1. rhombohedral Mg6Al7 in R-3m: r²SCAN superconducting energy gap 0.045 meV, λL 36 nm, coherence length in the superconducting state 3200 nm, electronic heat capacity coefficient renormalised by electron-phonon coupling 15 mJ/(K² mol of formula units), spin-summed density of states at the Fermi energy 0.36 per eV per atom, ħω_p 6.5 eV
2. tetragonal Zr2CuSb3 in P-4m2: r²SCAN superconducting energy gap 0.019 meV, λL 65 nm, coherence length in the superconducting state 4100 nm, electronic heat capacity coefficient renormalised by electron-phonon coupling 7.5 mJ/(K² mol of formula units), spin-summed density of states at the Fermi energy 0.39 per eV per atom, ħω_p 3.6 eV